DFT results

Q: What does HSE06 ΔSCF on r2SCAN+rVV10 geometries give for an O atom (in CHO2; bonded to C; accepting 2 H bonds from O) of reacted HCOOH (split into CHO2 (on Hf) and H (on O)) on OH-terminated m-HfO₂(001) (7.6 bridging OH nm⁻²) (adsorbed at an areal density of 0.95/nm²) (remark: its lab check passed, but had no case like this; other products may be lower)?
A: The O 1s core ionization energy (relative to the vacuum level of the surface with no adsorbate, calibrated using one experimental peak) is 536.95 eV and the XPS chemical shift of O 1s from the substrate component is 1.64 eV.